Computed values

- Cl-adsorbed Ag(100) (θ = 6.0 Cl/nm², initially adsorbate-free surface), reaction 1/2 Cl2(g) → Cl(surface), 1.33 nm² cell: r²SCAN+rVV10 (remark: this method missed its lab check) mean reaction energy (from zero up to this coverage) -2.12 eV, mean reaction energy (from 3.0 per nm² up to this coverage) -2.07 eV
- α-cristobalite SiO₂(101) bearing 4.9 single silanols per nm², after substitution of 4.9 OH per nm² by F, reaction OH(surface) + HF(g) → F(surface) + H2O(g), 1.63 nm² cell: HSE06//r²SCAN+rVV10 (remark: not checked against measurements) mean reaction energy (from zero up to this coverage) -0.36 eV, mean reaction energy (from 3.7 per nm² up to this coverage) -0.34 eV
- F-adsorbed Cu(111) (θ = 6.1 F/nm², initially adsorbate-free surface), reaction HF(g) → F(surface) + 1/2 H2(g), 0.66 nm² cell: RPBE//r²SCAN+rVV10 (remark: r2SCAN+rVV10 missed its lab check) mean reaction energy (from zero up to this coverage) 0.26 eV
- initially bare Mo(100), after adsorbing 2.5 S per nm², reaction 1/2 S2(g) → S(surface), 0.79 nm² cell: r²SCAN+rVV10 (remark: this method missed its lab check; r2SCAN+rVV10's magnetism here may be an artefact) mean reaction energy (from zero up to this coverage) -4.57 eV, mean reaction energy (from 1.3 per nm² up to this coverage) -4.72 eV
- HF-dosed hydroxylated m-ZrO₂(1̄11), 4.5 bridging OH/nm² before dosing and 0.8 HF/nm² adsorbed, reaction HF(g) → HF(surface, split or whole), 1.33 nm² cell: r²SCAN+rVV10 (remark: not checked against measurements; a rebuilt layer, which a real surface needn't reach) mean reaction energy (from zero up to this coverage) -1.80 eV
- Si₀.₅Ge₀.₅(100)-(2×1) surface with one H on each dimer atom, after F has replaced 4.9 H per nm², reaction H(surface) + HF(g) → F(surface) + H2(g), 1.23 nm² cell: rev-vdW-DF2//r²SCAN+rVV10 (remark: r2SCAN+rVV10 missed its lab check on metals; a rebuilt layer, which a real surface needn't reach; one random arrangement of the alloy) mean reaction energy (from zero up to this coverage) -0.90 eV, mean reaction energy (from 3.3 per nm² up to this coverage) -0.70 eV
- AlN(0001), with NH2 on three in four of the top Al atoms and NH3 on the rest, after replacing 9.0 NH2 per nm² by F, reaction NH2(surface) + 1/2 F2(g) → F(surface) + 1/2 N2(g) + H2(g), 1.00 nm² cell: HSE06//r²SCAN+rVV10 (remark: not checked against measurements; the polar slab has an unscreened field) mean reaction energy (from zero up to this coverage) -3.23 eV
- H-adsorbed Ni(100) (θ = 4.2 H/nm², initially adsorbate-free surface), reaction H(g) → H(surface), 0.96 nm² cell: r²SCAN+rVV10 (remark: this method missed its lab check; a rebuilt layer, which a real surface needn't reach) mean reaction energy (from zero up to this coverage) -2.96 eV
- β-Si₃N₄(0001) carrying NH₂ at 6.0 per nm² and NH at 6.0 per nm², with 4.0 NH₂ per nm² converted to Cl, reaction NH2(surface) + 1/2 Cl2(g) → Cl(surface) + 1/2 N2(g) + H2(g), 1.50 nm² cell: rev-vdW-DF2//r²SCAN+rVV10 (remark: not checked against measurements) mean reaction energy (from zero up to this coverage) -0.42 eV
- surface of amorphous HfO₂, initially clean, with HBr adsorbed at an areal density of 7.5 nm⁻², reaction HBr(g) → HBr(surface, split or whole), 1.20 nm² cell: RPBE//r²SCAN+rVV10 (remark: not checked against measurements; a rebuilt layer, which a real surface needn't reach; one patch of a glass that a learned potential made) mean reaction energy (from zero up to this coverage) -0.65 eV, mean reaction energy (from 5.0 per nm² up to this coverage) -0.30 eV
- O-adsorbed Rh(100) (θ = 10.5 O/nm², initially adsorbate-free surface), reaction H2O(g) → O(surface) + H2(g), 1.15 nm² cell: r²SCAN+rVV10 (remark: this method missed its lab check; a rebuilt layer, which a real surface needn't reach; its electronic state is in doubt) mean reaction energy (from zero up to this coverage) 0.54 eV
- pristine GaN(101̄0) after adsorption of 2.0 HF/nm², reaction HF(g) → HF(surface, split or whole), 0.99 nm² cell: RPBE//r²SCAN+rVV10 (remark: not checked against measurements) mean reaction energy (from zero up to this coverage) -2.47 eV, mean reaction energy (from 1.0 per nm² up to this coverage) -2.67 eV
- TiN (100) surface, bare before adsorption, with 11.2 × 10¹⁴ F atoms/cm² adsorbed, reaction HF(g) → F(surface) + 1/2 H2(g), 0.71 nm² cell: r²SCAN+rVV10 (remark: not checked against measurements; the slab may be too thin) mean reaction energy (from zero up to this coverage) -1.50 eV
- H-covered Si(111) at 10.4 H atoms/nm², starting from the clean (2×2) reconstruction with adatoms and rest atoms, reaction H(g) → H(surface), 1.53 nm² cell: RPBE//r²SCAN+rVV10 (remark: r2SCAN+rVV10 missed its lab check on metals; a rebuilt layer, which a real surface needn't reach) mean reaction energy (from zero up to this coverage) -2.92 eV
- rearranged form of fluorinated β-Ga2O3(010), with terminal F and bridging F, after replacing 2.2 O per nm² by 2 F each, reaction O(surface) + F2(g) → 2 F(surface) + 1/2 O2(g), 1.37 nm² cell: RPBE//r²SCAN+rVV10 (remark: not checked against measurements; a rebuilt layer, which a real surface needn't reach) mean reaction energy (from zero up to this coverage) -3.71 eV
- surface of amorphous InGaZnO₄, initially clean, with HCl adsorbed at an areal density of 7.7 nm⁻², reaction HCl(g) → HCl(surface, split or whole), 1.16 nm² cell: rev-vdW-DF2//r²SCAN+rVV10 (remark: not checked against measurements; a rebuilt layer, which a real surface needn't reach; one patch of a glass that a learned potential made) mean reaction energy (from zero up to this coverage) -1.55 eV, mean reaction energy (from 6.0 per nm² up to this coverage) -0.95 eV